Calculations on the (100) surface of PdNiSi2 [Pmn21] (10.2 Å film) with DFT (PBEsol) yield a WF of 4.78 eV.

Calculations on the (001) facet of Ta2NbC3 [Immm, #71] (film thickness 4.7 Å) with DFT (PBE) yield a WF of 4.17 eV.